Compound  Symmetry  Case  Functional  Remark  Smallest-magnitude principal value of the ¹⁷O hyperfine tensor [MHz]  Intermediate-magnitude principal value of the ¹⁷O hyperfine tensor [MHz]  ¹⁷O principal hyperfine coupling constant (largest in magnitude) [MHz]  Core-polarisation term of the isotropic ¹⁷O HFCC [MHz]
monoclinic HfO2  -  Ti_Hf-N_O associate, charge 0, spin 1/2, on the O site with 3 Hf at a mean 2.08 Å, about C1 symmetry, nucleus: O with 3 Hf at 2.02 to 2.16 Å, 2.81 Å from the atom with the most spin  HSE06  this charge is never the stable one  -4.52  -4.79  -18.7  3.75
HfO4Zr  Pc  Y_Hf-Al_Hf associate, polar orthorhombic phase, Hf and Zr in alternate (001) planes, charge -1, spin 1/2, about C1 symmetry, nucleus: O with 1 Al at 1.99 Å, 1 Hf at 2.06 Å, 1 Zr at 2.21 Å and 1 O at 2.29 Å, 2.29 Å from the atom with the most spin  HSE06  this charge is never the stable one  -10.5  -11.4  -134  34.9
cubic O3Y2  -  Fe_Y, charge -1, spin 2, on the Y site with 6 O at a mean 2.28 Å, about Ci symmetry, nucleus: O with 1 Fe at 2.23 Å and 3 Y at 2.24 to 2.30 Å, 2.23 Å from the atom with the most spin, mean of 2 alike  HSE06  -  -5.57  -5.85  -9.50  1.14
θ-Al2O3  C2/m  Mg on Al's site next to interstitial H, charge +1, spin 1/2, on the Al site with 6 O at a mean 1.93 Å, about C1 symmetry, nucleus: O with 2 Al at 1.83 to 1.98 Å and 1 Mg at 2.11 Å, with the most spin  HSE06  HSE06, which gave the structure, may spread the hole too far  70.2  70.9  -294  102